DFT results

Formula	System	Theory	Remark	Core-level N 1s binding-energy shift (relative to the mean line inside the GaN without the defect) [eV]
Si3N4 on the polar faces of GaN	N atom (bonded to 2 Si at 1.73 to 1.77 Å and 1 Ga at 1.92 Å; 2.5 Å from the defect's centre; 1.2 Å into the amorphous Si3N4 from the interface at the Ga face (0001) of GaN) at an N vacancy (charge -1; 3.4 Å into the amorphous Si3N4 from the interface at the Ga face (0001) of GaN) in a stack	r²SCAN ΔSCF on HSE06 geometries	atoms' shifts narrowly missed their lab check; one small model of the interface; includes this model's interface dipole	-0.85